Task: estimate the HSE06 result for the (100) surface of Sr3Cr2O8 (C2) (8.6 Å film).
Answer: calculated band gap 1.44 eV

Task: estimate the HSE06 result for rubidium calcium chloride (RbCaCl₃) (#140).
Answer: calculated band gap 6.63 eV

Task: estimate the r²SCAN+SOC result for BaCaPt3Cu (R3m).
Answer: calculated band gap 0.00 eV

Task: estimate the HSE06 result for Ba2Pt2Al3 (C2/m).
Answer: calculated band gap 0.00 eV

Task: estimate the PBEsol+DMFT result for the (100) surface of Au1 V1 (#11) (film 5.5 angstroms in thickness).
Answer: calculated band gap 0.00 eV

Q: What does HSE06 give for Ag4Hg2Sn2SOTe6 (Cm)?
A: The calculated band gap is 0.63 eV.

Task: estimate the HSE06 result for the (101̄0) surface of Ag1 F2 Rb1 (#166) (film 11.8 angstroms in thickness).
Answer: calculated band gap 2.26 eV

Q: What does PBEsol+U give for Cd1 Cl8 K2 Pd1 Zn1 (#8)?
A: The calculated band gap is 1.55 eV.

Task: estimate the sX-LDA result for the (010) surface of Cs2SnHg2Te4 (C2/m) (7.0 Å film).
Answer: calculated band gap 1.36 eV

Task: estimate the PBEsol result for the (010) surface of ordered Mg₀.₄Zn₀.₆S₀.₂Se₀.₈ (#8) (film 6.0 angstroms in thickness).
Answer: calculated band gap 2.32 eV

Task: estimate the PBEsol result for Ba2 H2 Se1 Te3 Y2 (#69).
Answer: calculated band gap 0.83 eV

Task: estimate the LDA result for the (100) surface of CaIr2SiGe (I4mm) (8.2 Å film).
Answer: calculated band gap 0.00 eV

Q: What does HSE06 give for Cs4AsI (C2/m)?
A: The calculated band gap is 0.30 eV.

Task: estimate the r²SCAN result for Au3Sn3Bi2Sb (P1).
Answer: calculated band gap 0.00 eV

Q: What does TASK give for the (110) surface of Ag1 H1 S1 (#40) (film 10.8 angstroms in thickness)?
A: The calculated band gap is 2.55 eV.

Task: estimate the PBEsol result for the (110) surface of N1 Rh1 Zr3 (#63) (film 9.4 angstroms in thickness).
Answer: calculated band gap 0.00 eV